## AgAu₃S₂ (space group #166)
HSE results
computed band gap E_g: 2.4 eV

## zircon-type yttrium orthoarsenate
DD-r²SCANH with spin-orbit coupling results
computed band gap E_g: 7.8 eV

## MgSc2Te2I4 (space group C2/m)
HSE results
computed band gap E_g: 2.0 eV

## rock-salt AgBr (space group Fm-3m)
DD-RSH-CAM with spin-orbit coupling results
computed band gap E_g: 2.9 eV
experiment: band gap 2.68 eV (indirect)